First-principles data

According to PET-OMat-S (machine-learned potential), SiGe (P6_3/mmc) (remark: doubtful: it relaxed to a cell whose proportions differ from the given one's by over 8%) has a formation energy of 0.39 eV/atom.

According to LDA, Hf2Si3C5 (R3m) has a formation energy of 0.38 eV/atom.

According to PBE+D3, Ca4SnAs (I4mm) has a formation energy of -0.74 eV/atom.

At the PW91 level, SiIn (F-43m) (remark: doubtful: it includes the strain energy of another functional's geometry) shows a formation energy of 0.48 eV/atom.

At the GGA-PBE level, YNi2CAs (Cmcm) shows a formation energy of -0.43 eV/atom.

According to LAK, Sr2HfPbO6 (Pmm2) (remark: doubtful: it includes the strain energy of another functional's geometry) has a formation energy of -2.80 eV/atom.

At the WC level, W2MoO9 (P4/mmm) (remark: doubtful: it includes the strain energy of another functional's geometry) shows a formation energy of -2.07 eV/atom.

According to optB88-vdW, PbSiCSn (P3m1) (remark: doubtful: it includes the strain energy of another functional's geometry) has a formation energy of 0.48 eV/atom.

At the GGA-PBEsol level, WCo3PtFe3 (P-4m2) shows a formation energy of -0.02 eV/atom.

According to PBE+D3(BJ), PbSnBr6 (R3) has a formation energy of -0.98 eV/atom.

According to r²SCAN, InScN2 (P3m1) (remark: doubtful: it includes the strain energy of another functional's geometry) has a formation energy of -1.02 eV/atom.

At the GGA-PBEsol level, Zr2HF (P-4m2) shows a formation energy of -1.25 eV/atom.